Crystal, Symmetry, Method, Result, experimental value
high-temperature clinoenstatite (MgSiO3), C2/c, r2SCAN meta-GGA, "κ_lat along the a axis at 300 K from the phonon Boltzmann equation in r2SCAN 6.98 W/m·K; r2SCAN lattice thermal conductivity κL in the b direction at 300 K from the phonon Boltzmann equation 6.26 W/m·K; κph ∥ c (300 K, BTE, r2SCAN) 11.72 W/m·K; phonon mean free path at 50% cumulative lattice thermal conductivity at 300 K (BTE, r2SCAN) 37.4 nm; isotopically pure average lattice thermal conductivity at 300 K (r2SCAN, BTE) 8.49 W/m·K; τ_4ph⁻¹/τ_tot⁻¹ for heat-carrying modes (r2SCAN-BTE, T = 300 K) 6.4 %", "MgSiO3 (enstatite, Pbca): thermal conductivity 4.5 W/(m K) (298 K, average of literature measurements, mostly 20-35 C), thermal conductivity 4.34 W/(m K) (293 K)"
Cu2Ga2Te3S, C2, r²SCAN's bands fitted to HSE06's (with spin-orbit coupling), "electronic band gap used (HSE06 hybrid functional, spin-orbit effects included) 1.36 eV", -
Cu2GaAlSe4, I-4, HSE06 hybrid DFT, calculated VBM–CBM gap 1.8 eV, "CuAl0.5Ga0.5Se2 (alloy): band gap 2.21 eV (single crystal, 10 K, from A exciton series, wavelength-modulated reflectivity)"
Ca6ZrO8, Fm-3m, HSE06 hybrid DFT, formation enthalpy -3.1 eV/atom, -
Hf2TiO6, P4_2/mnm, G0W0@r²SCAN, calculated minimum direct G0W0 band gap without excitonic effects 4.71 eV, -
Ca3V10O25, P1, r²SCAN+U, density 3.56 g/cc; formation energy ΔEcp relative to the most competing phases 56 meV per atom, -
Ba4GeAs4, P-43n, HSE06 hybrid DFT, calculated VBM–CBM gap 1.5 eV, -
Nb2Sb24O41, P222, HSE06 hybrid DFT, calculated VBM–CBM gap 2.9 eV, -
NiIr2, Immm, r2SCAN meta-GGA, density 18.81 g/cc; formation energy ΔEcp relative to the most competing phases 7 meV per atom; atomization energy per atom 6.31 eV/atom; D(EF) 1.02 per eV per atom, -
Al10Si2O19, Pm, r2SCAN meta-GGA, formation enthalpy -3.2 eV/atom, -
Mg2Al2S5, P-3m1, HSE06+D3, "mean phonon thermal conductivity κph at 300 K for isotopically pure material (Boltzmann transport, HSE06) 12.10 W/m·K", -
rock-salt SrO, -, r2SCAN meta-GGA, "lattice contribution to the thermal conductivity at 600 K, maximized over direction (Boltzmann equation, r2SCAN functional) 5.91 W/m·K", -